| Compound | Symmetry | Method | Calculated band gap [eV] |
|---|---|---|---|
| monoclinic Rb2CeCl4F2 | C2/m, monoclinic | HSE06 | 3.26 |
| monoclinic Ba6SeS5 | C2/m, monoclinic | HSE06 | 3.04 |